Computed values

| formula | space group | system | theory | remark | surface energy [J/m^2] | expt. |
|---|---|---|---|---|---|---|
| NiAs-type BiNi(10-10) | - | 14.2 Å film | PW91 | doubtful: it includes the strain energy of another functional's geometry | 0.64 | - |
| chalcopyrite MgSiN2 | I-42d | (110) surface, 6.5 Å film | MACE-MPA-0+D3(BJ) (machine-learned potential) | - | 2.70 | - |
| BeFeCoSi(110) | F-43m | 3.8 Å film | GGA-PBEsol | doubtful | 3.02 | - |
| ScAlN2 | P4/mmm | (110) surface, 4.3 Å film | GGA-PBEsol | doubtful: it includes the strain energy of another functional's geometry | 1.26 | - |
| ordered Cd0.5Zn0.5S(11-20) | P3m1 | 5.9 Å film | PBE+D3 | doubtful: it includes the strain energy of another functional's geometry | 0.66 | - |
| LuScPt2Bi2 | R3m | (11-20) surface, 9.3 Å film | GGA-PBE | - | 0.98 | - |
| Fe | Im-3m | (110) surface, 13.6 Å film | WC | doubtful: it includes the strain energy of another functional's geometry | 2.89 | Fe (Im-3m): mean surface energy = 1.95 J/m² |
| ScCu2GaO4(11-20) | P-3m1 | 6.2 Å film | LDA | doubtful: it includes the strain energy of another functional's geometry | 1.13 | - |
| ordered HgSe0.5Te0.5(11-20) | P3m1 | 4.4 Å film | PET-OMat-S (machine-learned potential) | - | 0.05 | - |
| AlPO4(001) | P21 | 4.5 Å film | GGA-PBEsol | - | 0.46 | - |
| α-cristobalite SiO2(100) | - | 5.1 Å film | SevenNet-0+D3(BJ) (machine-learned potential) | - | 0.82 | SiO2 (amorphous, fused silica): mean surface energy = 0.3 J/m² (approximate, solid-vapour) |
| Sr2N | R-3m | (11-20) surface, 3.8 Å film | MACE-MPA-0 (machine-learned potential) | - | 0.34 | - |
| B2NAs | C2/m | (010) surface, 3.9 Å film | GGA-PBE | - | 1.13 | - |
| CdSn2O3(100) | C2/m | 13.7 Å film | GGA-PBEsol | doubtful: it includes the strain energy of another functional's geometry | 0.57 | - |
| TiCrC2(11-20) | R-3m | 4.4 Å film | GGA-PBE | doubtful: it includes the strain energy of another functional's geometry | 2.97 | - |
| trirutile-type MgTa2O6(001) | - | 18.4 Å film | GGA-PBEsol | - | 2.25 | - |